Computed values

a-HfO2 (6.7 OH/nm²), surface O atom (bonded to Hf, and to Hf of the adsorbate; level with the adsorbate-free surface's top heavy atom) beside the adsorbed product of the step O-Hf(C5H5)(NMe2)2* + H2O → O-Hf(C5H5)(NMe2)(OH)* + HNMe2 (earlier: HfCp(NMe2)3 binds at O-H and loses NMe2 as HNMe2), adsorption density 0.84 nm⁻²
functional: r²SCAN on r²SCAN+rVV10 geometries
remark: one small patch, and a learned potential made the glass; the product may have lower forms
Bader charge of O (ground state): -1.24 e
Bader charge of O (with the core hole, counting its charge): -0.74 e